{"formula": "CaCr(PO4)2", "sg": "C2/m", "case": "(100) surface, ending in O over O, from the bulk band edges", "xc": "HSE06", "ionization energy [eV]": 8.91}
{"formula": "Ca2NF", "sg": "Fd-3m", "case": "C on N's site", "xc": "r2SCAN with HSE06 band edges", "remark": "further charges may be stable", "unpaired electrons (charge +1)": 2, "unpaired electrons (charge 0)": 1, "unpaired electrons (charge -1)": 0.00}
{"formula": "Pt₅InP", "sg": "P4/mmm, tetragonal", "case": "neutral In vacancy, In-rich limit", "xc": "r2SCAN", "defect formation energy [eV]": 2.51}
{"formula": "Th₃In₅ (110)", "sg": "Cmcm, orthorhombic", "case": "In termination above Th", "xc": "r2SCAN", "outer atoms move out from slab middle (In) [Å]": -0.35}